DFT results

SCAN gives Ti$_2$Si [I4/mcm] an average DOS within approximately ±0.2 eV of the Fermi level of 0.455 states/eV per atom.
WC gives In (indium metal) [Pa$\bar{3}$] an average DOS within approximately ±0.2 eV of the Fermi level of 0.450 states/eV per atom.
r2SCAN meta-GGA gives Cu2Sb-type manganese aluminum germanide [P4/nmm] (-2.25% biaxial strain in the (001) plane) an average DOS within approximately ±0.2 eV of the Fermi level of 0.297 states/eV per atom, a spin polarisation of the electronic states near the Fermi level of 31.11 % and a maximum site-projected spin moment of 2.263 μ_B. In experiments on unstrained MnAlGe (Cu2Sb type, P4/nmm), the ordered moment is 1.7 μB (for Mn, M(I) site).
HSE06 hybrid DFT gives Hf$_4$Ru$_3$Zn [P4/mmm] (at 8 GPa) an average DOS within approximately ±0.2 eV of the Fermi level of 0.150 states/eV per atom.